Calculated properties

Calculations on α-cristobalite SiO2 (P41212) with hybrid DFT (HSE06) yield a calculated band gap E$_g$ of 7.2 eV. In experiments on SiO2 (amorphous, fused silica), the band gap is 9.0 eV (298 K). Calculations on a nanosheet of VSnSe$_4$ (P2/m) (2-layer slab) with vdW-DF-cx yield a calculated band gap E$_g$ of 0.0 eV. With rSCAN, we obtain for magnesium monoxide a calculated band gap E$_g$ of 5.7 eV. Measurements on MgO (Fm-3m) find a band gap of 8.0 eV (NaCl type). With GW (G0W0@PBE), we obtain for Na2HF (P4/mmm) a calculated band gap E$_g$ of 6.8 eV. With DFT (r2SCAN), we obtain for the aluminium antimonide (1 1 0) surface (slab thickness = 6.6 Å) a calculated band gap E$_g$ of 0.3 eV. In the lab, bulk AlSb (sphalerite, F-43m) shows a band gap of 1.6 eV (298 K). With optB88-vdW, we obtain for cubic SrNbO$_3$ a calculated band gap E$_g$ of 0.0 eV. Calculations on the YbMg$_2$Sb$_2$ (0001) surface (P$\bar{3}$m1) (slab thickness = 22.2 Å) with HSE03 (remark: 4f levels left out) yield a calculated band gap E$_g$ of 1.4 eV. Calculations on the In$_2$AlSb$_3$ (11$\bar{2}$0) surface (P3m1) (slab thickness = 9.1 Å) with DFT (LDA) yield a calculated band gap E$_g$ of 0.8 eV.